Simulation summary

Crystal & Symmetry & System & Theory & Result \\
\hline
Sn2 Y1 Zn1 & P4/nmm, #129 & face: (0 0 1) & r2SCAN meta-GGA & E_surf of the energetically most favourable (001) termination 0.53 J/m²; work function of the most stable (001) termination 4.31 eV \\
Ge3 Si1 & P-4m2, #115 & face: (0 0 1) & r2SCAN+rVV10 & E_surf of the energetically most favourable (001) termination 1.28 J/m²; work function of the most stable (001) termination 4.81 eV \\
Ga2 Ge1 Mg1 N4 & I-42m, #121 & face: (0 0 1) & r2SCAN meta-GGA & E_surf of the energetically most favourable (001) termination 2.24 J/m² \\
Hf1 Zr1 & P-6m2, #187 & face: (0 0 1) & r2SCAN meta-GGA & E_surf of the energetically most favourable (001) termination 1.77 J/m²; work function of the most stable (001) termination 4.36 eV \\
Ruddlesden-Popper Sr2TiO4 & I4/mmm & - & r2SCAN+rVV10 & E_surf of the energetically most favourable (001) termination 0.904 J/m² \\
scheelite-type SrZnF4 & - & - & r2SCAN meta-GGA & E_surf of the energetically most favourable (001) termination 0.544 J/m² \\
SrAgTeF & P4/nmm & - & r2SCAN+rVV10 & E_surf of the energetically most favourable (001) termination 0.588 J/m²; work function of the most stable (001) termination 5.60 eV \\
ScNi5 & P6/mmm & face: (0 0 1) & r2SCAN meta-GGA & E_surf of the energetically most favourable (001) termination 1.89 J/m²; work function of the most stable (001) termination 2.45 eV \\
CuAlTe2 (copper aluminum ditelluride) & I-42d, #122 & face: (0 0 1) & r2SCAN meta-GGA & E_surf of the energetically most favourable (001) termination 0.382 J/m² \\
Ge1 Pt1 Te1 & P213, #198 & - & r2SCAN+rVV10 & E_surf of the energetically most favourable (001) termination 0.732 J/m² \\
Al2 Ge1 Mg1 N4 & I-42m, #121 & - & r2SCAN meta-GGA & E_surf of the energetically most favourable (001) termination 2.30 J/m² \\
O1 Sc1 Sn1 & P4/nmm, #129 & face: (0 0 1) & r2SCAN meta-GGA & E_surf of the energetically most favourable (001) termination 0.81 J/m² \\
SrLaIn & P63/mmc & face: (0 0 1) & r2SCAN meta-GGA & E_surf of the energetically most favourable (001) termination 0.60 J/m²; work function of the most stable (001) termination 2.36 eV \\